Formula	Space group	System	measured	Functional	Remark	Result
GaCo3Ta2	P63/mmc, hexagonal	-	-	DFT (PBE)	-	cell parameter a 4.892 Å; c-axis length 7.664 Å
Bi2Se	P-3m1, trigonal	-2.4% biaxial strain in the (10-10) plane	-	GFN1-xTB (tight binding)	-	cell volume per atom 28.0 Å3/atom
ZnMgSSe	R3m, rhombohedral	-	-	RPBE	-	cell volume per atom 24.4 Å3/atom
Cu3MgO4	I4mm, tetragonal	-	-	rev-vdW-DF2	-	ΔEf -1.03 eV per atom
ZnMgSi2O6	Cm, monoclinic	+0.5% biaxial strain in the (100) plane	-	DFT (PBEsol)	-	energy relative to the unstrained structure 0.446 meV atom⁻¹; mean in-plane stress (negative in compression) 1.542 GPa
stannic selenide (SnSe2)	-	2D sheet, +6% biaxial strain in its plane	-	DFT (PBE)	without LO-TO splitting	highest phonon wavenumber at q = 0 (without LO–TO splitting) 223 1/cm
LiMnS2	C2/m	-	-	MACE-MPA-0 (machine-learned potential)	not the ground state; doubtful	cell volume per atom 15.7 Å3/atom
cubic barium metatitanate	Pm-3m, cubic	-4.5% biaxial strain in the (110) plane	-	GLLB-SC	-	harmonic average of the effective mass of holes over crystal directions 0.689 m_0
Nb2Zr2HfN5	R3m, rhombohedral	at 8 GPa	-	DFT (PBE)	-	near-Fermi-level density of states (DOS, window half-width ≈ 0.2 eV) 0.350 states/eV per atom
alpha-PbO2-type titanium(IV) oxide	-	+2% uniaxial strain along [010], other dimensions held	unstrained TiO2 (anatase, I41/amd): smallest direct gap = 3.5 eV	vdW-DF-cx	-	computed min. direct gap 2.642 eV
γ′-Fe4C	-	no spin	-	DFT (PBE)	-	cell parameter a 3.696 Å; crystal density 7.739 g cm⁻³; mean NN distance 2.001 Å
Si3GeSn2	I-4m2, tetragonal	+2.25% shear strain between [001] and [110]	-	DFT (PBEsol)	-	energy relative to the unstrained structure 2.042 meV atom⁻¹; shear stress 1.175 GPa
Ru6LaLuGe4	P6/mmm, hexagonal	at 3 GPa	-	DFT-LDA	-	near-Fermi-level density of states (DOS, window half-width ≈ 0.4 eV) 0.877 states/eV per atom
CeNiSi2	Cmcm	-	-	DFT (PBE)	doubtful	near-Fermi-level density of states (DOS, window half-width ≈ 0.2 eV) 1.096 states/eV per atom
dibarium titanate (Ba2TiO4)	I4/mmm, tetragonal	-	-	DFT (PBEsol)	-	lowest ω_opt(Γ) (< 0 if imaginary) -88.21 1/cm; average high-frequency dielectric constant 5.274
trinickel aluminide (Ni3Al)	P-3m1, trigonal	-	Ni3Al (α', Pm-3m): formation enthalpy = -150.8 kJ/mol	DFT (PBE)	-	ΔEf -0.16 eV per atom